r²SCAN gives rhombohedral ScTiN2 (R-3m) a magnetic moment of 0.00 μB per atom.
r²SCAN predicts that cubic Sr3Sm2Si3O12 (Ia-3d) (remark: 4f moments left out) has a magnetic moment of 0.00 μB per atom.
LAK gives NaBeP (P-6m2) a magnetic moment of 0.00 μB per atom.
r²SCAN+rVV10 gives Mn2O3 (Iba2) a magnetic moment of 0.00 μB per atom.